Calculated properties

According to SOGGA, SbB<sub>3</sub>N<sub>4</sub> (Cm) has a mean density of states in a window of roughly ±0.2 eV centred on E<sub>F</sub> of 0.159 states/eV per atom. According to optB88-vdW, YScAsSb (R3m) has a mean density of states in a window of roughly ±0.2 eV centred on E<sub>F</sub> of 0.164 states/eV per atom and a Fermi velocity averaged over the Fermi surface of 6.564 10⁵ m/s. According to LDA, GaTi<sub>2</sub>C (R3m) (uniaxial [1-100] strain of +2%, laterally clamped) has a mean density of states in a window of roughly ±0.2 eV centred on E<sub>F</sub> of 0.341 states/eV per atom and a Fermi velocity averaged over the Fermi surface of 4.266 10⁵ m/s. According to r2SCAN+SOC, Ir<sub>3</sub>PuB<sub>2</sub> (P6/mmm) (biaxial ε<sub>∥</sub> = +1.6%, (0001) plane) has a mean density of states in a window of roughly ±0.2 eV centred on E<sub>F</sub> of 0.553 states/eV per atom, a maximum local spin moment of 5.153 Bohr magnetons and a largest magnitude of the atomic orbital moment μ<sub>L</sub> of 1.600 Bohr magnetons.